| crystal | case | theory | remark | contribution of layer 6 from the bottom to the valence band maximum [%] | conduction band edge at K with respect to the vacuum level above the slab [eV] | wavefunction weight on layer 1 from the bottom at the conduction band edge E$_{c}$ [%] | wavefunction weight on layer 2 from the bottom at the conduction band edge E$_{c}$ [%] | wavefunction weight on layer 3 from the bottom at the conduction band edge E$_{c}$ [%] | wavefunction weight on layer 4 from the bottom at the conduction band edge E$_{c}$ [%] |
|---|---|---|---|---|---|---|---|---|---|
| 6-layer AbACaCAbABcBAbABcB MoS$_{2}$ | stacking order: bottom → top, anions: uppercase | HSE06 on r²SCAN+rVV10 geometries | not checked against measurements | 5 | -4.320 | 0.00 | 100 | 0.00 | 0.00 |